Computed values

- Y<sub>5</sub>Rh<sub>2</sub>O<sub>12</sub> (space group C2/m, monoclinic): DFT-r2SCAN polycrystalline longitudinal elastic wave velocity v<sub>l</sub> 6.766 km s⁻¹, polycrystalline shear wave velocity 3.537 km s⁻¹, Debye temperature from elastic wave velocities 500.0 K